Experiment gives ZnTe (F-43m) a band gap of 2.26 eV (bulk). Calculations on ZnTe (P63mc) with WC yield a calculated bandgap energy of 1.12 eV.

Calculations on YGe2NbO8 (I-4, tetragonal) (in the ScGe2NbO8 lattice) with r2SCAN yield an average nearest-neighbor distance of 1.812 Å and a mean distance d_avg of the 8 nearest atoms from the Y site of 2.258 Å.

With PET-OMAD-S (machine-learned potential), we obtain for Hg5S3Te2 (R3m) (remark: without LO-TO splitting) a top zone-centre optical mode of 273 cm-1.

Calculations on AlAu2 (Cmmm, orthorhombic) with PBEsol yield a volume per atom of 16.3 Å³/atom.

With r²SCAN+D3(BJ)-ATM, we obtain for ScRbS2O8 (P-3m1, trigonal) a static dielectric constant of 6.9.

Calculations on Zn2SiO4 (zinc silicate) (I-42m, tetragonal) with AM05 (remark: without LO-TO splitting) yield a top zone-centre optical mode of 896 cm-1.

Calculations on PtIrMo (I4mm, tetragonal) with PBEsol yield a bulk modulus of 308 GPa.

With B1WC, we obtain for AuRaSeF (P4/nmm, tetragonal) (-1.5% biaxial strain in (110), no Poisson relaxation) a calculated bandgap energy of 1.16 eV.